formula; symmetry; case; theory; result
NbMoS4; #8; free-standing 2D crystal, 1 layer thick; PBE+D3(BJ); cleaving energy 0.60 J m-2
indium antimonide; -; (110) slab, approx. thickness 9 Å, N instead of the outermost Sb; PBE+D3(BJ); work function 4.62 eV